We ran DFT-PBEsol on Zn$_3$Ru$_6$V$_2$Nb in Immm, orthorhombic and found that its volume per atom is 13.5 A^3/atom. When a phosphorus substitutional on sulfur (P$_{S}$) in ullmannite-type IrSbS (substitution level 1/8) is calculated with DFT-r2SCAN, the cell parameter a is 6.070 angstrom, the mean dopant–neighbour distance over the 4 closest atoms is 2.444 angstrom and the relative change in volume per atom is -0.157 %. We ran DFT-r2SCAN on P substituting for C (site 2 of 4) in Zr6NbMoC8 in C2/m (1 in 24) (remark: doubtful: the cells may differ in a second way, such as a distortion that only some of them made, so their differences needn't come from the stated change) and found that its substitutional energy is 0.22 eV. When a germanium substitutional on arsenic (Ge$_{As}$) in Ga$_4$As$_3$Bi in P$\bar{4}$3m, cubic (substitution level 1/12) is calculated with DFT (LDA), the computed HOMO-LUMO energy gap ΔE$_{HL}$ is 0.000 eV.